Computed values

Crystal & Case & Functional & Remark & Result \\
\hline
amorphous InGaO_x (In/Ga = 3/1) & O atom (bonded to 4 In; 3.46 Å from the defect) at an O vacancy holding one H (charge +1; as H on metal; the missing O was bonded to 3 In and 1 Ga; nearest metals Ga at 2.0 Å, In at 2.1 Å, In at 2.2 Å, In at 2.4 Å and In at 3.6 Å) & HSE06 on r2SCAN geometries & such values missed their lab check; a learned potential made the glass & quadrupole coupling C_Q of ¹⁷O -1.88 MHz \\
Nb 2-mer on Si(111) with a complete CH3 termination of one CH3 on every top Si atom & putative global minimum, unreacted with the surface & rev-vdW-DF2 & the same calculation in r2SCAN+rVV10 missed its lab check; rests on an intact structure that is metastable against reacting with the surface; the program warned about an electronic state & binding energy per atom against free atoms (positive if bound) 2.78 eV \\